DFT results

Calculations on the reaction O-H* + Hf(MeCp)2Me(OMe) → O-Hf(MeCp)2(OMe)* + CH4 (Hf(MeCp)2Me(OMe) = methoxo(methyl)bis(methylcyclopentadienyl)hafnium) at a full inhibitor layer of bis(dimethylamino)dimethylsilane (bound by SiMe2(NMe2)2 + H* → SiC4H12N* + C2H7N; 1.7 per nm²) on a-HfO2 with a surface OH coverage of 6.7 per nm² (surface cell area 1.19 nm²) with optB88-vdW//r2SCAN+rVV10 (remark: not checked against measurements; a surface atom is drawn up, over an unknown barrier; one patch of a glass that a learned potential made) yield a ΔE_rxn (separated reactants → adsorbed products) of -1.39 eV.

With optB88-vdW//rev-vdW-DF2, we obtain for the decomposition of surface-bound SiHCl3 to surface-bound SiCl3 and hydrogen adatom on Rh(211) (remark: not checked against measurements) a reaction energy at infinite separation of the adsorbed species of -1.61 eV.

With optB88-vdW//r2SCAN+rVV10, we obtain for the reaction Ge-H* + SiMe3(NMe2) → Ge-SiMe3* + HNMe2 (SiMe3(NMe2) = (dimethylamino)trimethylsilane) on Si0.5Ge0.5(100), with OH on each dimer's Si and H on its Ge, on alternate sides of the row (surface cell area 1.22 nm²) (remark: not checked against measurements; one random arrangement of the alloy) a ΔE_rxn (separated reactants → adsorbed products) of -0.95 eV, a reaction energy between isolated reactants and isolated products of -0.10 eV and a desorption energy of the gaseous by-product of 0.85 eV.

Calculations on the etch step *AlI + *I → AlI2(g) (the Al is an adatom, and takes I from the terrace) on Al(111) with a terrace I coverage of 0.9 nm⁻² (1.10 nm² supercell) with rev-vdW-DF2//r2SCAN+rVV10 (remark: not checked against measurements) yield a reaction energy with the adsorbed products as the final state of -0.26 eV.

With optB88-vdW//rev-vdW-DF2, we obtain for Al–amidinate bond cleavage in Al(N(CH3)2)(Me-amd)* yielding Al(N(CH3)2)* + Me-amd* on NiAl(110) with Al/Ni termination (Me-amd: N,N'-dimethylacetamidinate) (remark: this method puts whole depositions too far uphill) a reaction energy at infinite separation of the adsorbed species of 0.98 eV.

Calculations on SiH2F2(a) → SiH2F(a) + F(a) on the Si-terminated (111) face of CoSi2 with r2SCAN+rVV10//rev-vdW-DF2 (remark: not checked against measurements) yield a reaction energy at infinite separation of the adsorbed species of -0.56 eV.

With rev-vdW-DF2, we obtain for the decomposition of surface-bound CH2C(C)OH to surface-bound CHC(C)OH and hydrogen adatom on Cu(111) (remark: not checked against measurements) a reaction energy at infinite separation of the adsorbed species of 0.70 eV.

Calculations on the reaction C2* → 2 C* on Hf/N-terminated HfN(100) with optB88-vdW//rev-vdW-DF2 (remark: not checked against measurements; the program warned about an electronic state) yield a reaction energy at infinite separation of the adsorbed species of 1.54 eV.

With RPBE//rev-vdW-DF2, we obtain for the reaction TaCp(NH)(CO)* → TaCp(CO)* + NH* on N-terminated ε-TaN(10-11) (remark: this method puts whole depositions too far uphill) a reaction energy at infinite separation of the adsorbed species of -0.63 eV.

With r2SCAN+rVV10, we obtain for the reaction Ru(tmm)(CO)3 → Ru(tmm)(CO)2* + CO (Ru(tmm)(CO)3 = tricarbonyl(trimethylenemethane)ruthenium) at a full inhibitor layer of pyridine (bound by pyridine + H* → C5H6N*; 1.4 per nm²), less one molecule per cell, on a-TiO2 with a surface OH coverage of 4.1 per nm² (surface cell area 1.46 nm²) (remark: not checked against measurements; one patch of a glass that a learned potential made) a ΔE_rxn (separated reactants → adsorbed products) of 0.27 eV and a reaction energy between isolated reactants and isolated products of 0.63 eV.

With optB88-vdW//rev-vdW-DF2, we obtain for the reaction Zr(N(CH3)2)(Cp)* → Zr(Cp)* + N(CH3)2* on Si-terminated ZrSi2(021) (axes c < a < b) (remark: this method puts whole depositions too far uphill) a reaction energy at infinite separation of the adsorbed species of -0.68 eV.

With rev-vdW-DF2, we obtain for the Si3H8(a) + Br(a) → SiH3SiH2SiH2(a) + HBr(a) step on the Si termination of TiSi(210) (axis lengths b < c < a) (remark: not checked against measurements; an adsorbate has partly split) a reaction energy at infinite separation of the adsorbed species of 0.93 eV.

Calculations on AlH2(acac)* → AlH2* + acac* on Ru(0001) (acac: acetylacetonate) with RPBE//rev-vdW-DF2 (remark: this method puts whole depositions too far uphill) yield a reaction energy at infinite separation of the adsorbed species of 1.93 eV.

Calculations on decomposition of surface-bound Mo(N(CH3)2) to adsorbed Mo and adsorbed N(CH3)2 on molybdenum (321) with rev-vdW-DF2 (remark: this method puts whole depositions too far uphill) yield a reaction energy at infinite separation of the adsorbed species of -0.37 eV.

Calculations on SiI3N(CH3)2(a) → N(CH3)2(a) + SiI3(a) at the Si-terminated NbSi2(10-12) surface with r2SCAN+rVV10//rev-vdW-DF2 (remark: not checked against measurements) yield a reaction energy at infinite separation of the adsorbed species of -1.29 eV.

Calculations on the decomposition of surface-bound SiH2Cl2 to surface-bound SiHCl2 and hydrogen adatom on W(110) with r2SCAN+rVV10//rev-vdW-DF2 (remark: not checked against measurements) yield a reaction energy at infinite separation of the adsorbed species of -0.22 eV.